Calculated properties

compound & space group & system & theory & surface energy [J/m2] \\
\hline
orthorhombic magnesium chromate(011) surface & Cmcm, #63 & terminated by 4 O over Cr & DFT-r2SCAN & 0.55 \\
MgAlON & Pca21 & (100) surface, ending in MgAlN over O & DFT-r2SCAN & 1.91 \\
Nb2Ru & P-3m1 & (11-20) surface, ending in Nb2Ru over Nb2Ru & DFT-r2SCAN & 2.54 \\
monoclinic YBiO$_4$(110) surface & C2/c, #15 & terminated by O over Y & DFT-r2SCAN & 1.19 \\
CuCd2GaSe4 & I-42m & (001) surface, ending in half a plane of Cd over 2 Se & r2SCAN+rVV10 & 0.66 \\
C16H6O8Zn2 & C2/c & (001) surface, ending in 2 H over Zn & r2SCAN+rVV10 & 0.25 \\
monoclinic Co$_3$In$_2$O$_8$(31$\bar{1}$) surface & C2/m, #12 & terminated by 2 O over Co & DFT-r2SCAN & 1.22 \\
monoclinic CdC$_6$O$_4$Cl$_2$·3H$_2$O(010) surface & C2/c, #15 & terminated by 2 H over a half layer of O$_4$H$_4$ and 2 Cl & r2SCAN+rVV10 & 0.27 \\